r²SCAN gives Fe₂ScV [Fm-3m] a largest site-resolved magnetic moment of 2.44 Bohr magnetons, a magnetization of 0.32 T and an absolute DOS spin polarization at E_F of 41 %.
HSE06 gives Hf₂O₆Sn [P4₂/mnm] a magnetic moment per atom of 0.00 Bohr magnetons per atom.
r²SCAN predicts that AlCu₂Ni [Pmma] has a magnetic moment per atom of 0.00 Bohr magnetons per atom.
r²SCAN predicts that a (017)-oriented surface of Ac₃Cu₄Si₄ [Immm] has a WF of 3.40 eV.
r²SCAN gives Al₃Ge₂K₄LiNa₂O₁₂ [P1] a calculated band gap of 3.70 eV.
r²SCAN+rVV10 predicts that BeHgTe₂ [P-4m2] has a B_0 of 51 GPa.
r²SCAN predicts that H in an interstitial position in Fe₄GaPd₇ [Pmmm] has an E_bind (single H interstitial) of -0.17 eV, an excess volume of the cell with one added H atom over the pristine cell of 3.2 Å³, a net cell magnetic moment change ΔM for one added H atom of 0.01 Bohr magnetons and a decrease in total magnetic moment on adding one H atom of -0.01 Bohr magnetons.
r²SCAN+rVV10 gives Ca₂Cl₇Rb₃ [I4/mmm] a shear modulus of elasticity of 12 GPa and an E of 30 GPa.